r2SCAN meta-GGA gives an In atom (neighbours O at 2.10, 2.10, 2.27 and 2.32 Å; nearest metal Zn at 2.84 Å; 1.92 Å from the defect) with the most spin in its sphere at an O vacancy (charge +1; the missing O was bonded to 1 In and 3 Zn; nearest metals Zn at 1.9 Å, In at 1.9 Å, Zn at 2.3 Å, Zn at 2.5 Å and Zn at 3.5 Å) in amorphous In-Ga-Zn-O (In:Ga:Zn = 1:1:2) (remark: a learned potential made the glass; this form is never the stable one in HSE06) an atomic s spin population ρ$_s$ in the PAW sphere of 0.105 electrons, a n$_p$↑ − n$_p$↓ within the atomic PAW sphere of 0.073 electrons and a d-orbital spin population in the atom's PAW sphere of 0.008 electrons.

r²SCAN+rVV10 gives the reaction MoO2Cl* + H2 → MoHOCl(OH)* on TiN(111), with a full layer of O in the places of the next N, and H on one O in three, carrying the product of O-H* + MoO2Cl2 → O-MoO2Cl* + HCl (surface cell area 0.93 nm²) (remark: not checked against measurements; a structure isn't fully relaxed; the reference surface relaxed to a lower form; the surface rearranged as it relaxed) a transition-state energy relative to the separated reactants of 1.16 eV and a reaction energy to the adsorbed products, relative to the separated reactants of 0.04 eV.

ωB97M(2)//PBE0-D3(BJ) predicts that the gas-phase reaction Ta(NtBu)(OEt)3 → Ta(NtBu)(OEt)2 + OEt (remark: not checked against measurements) has a BDE at 298 K of 475.5 kJ/mol.

BEEF-vdW on rescaled rev-vdW-DF2 geometries gives substitutional Sb at a site 2.5 Å below the Cu(110) surface (remark: the same calculation in rev-vdW-DF2 missed its lab check on pure metals) a reaction energy of Sb-for-Cu substitution by SbH$_3$ gas, with 3/2 H$_2$(g) and solid Cu as by-products of -0.66 eV and a segregation energy E$_{seg}$ with respect to the same type of site at a depth of 3.7 Å (negative if this site is favoured) of 0.07 eV.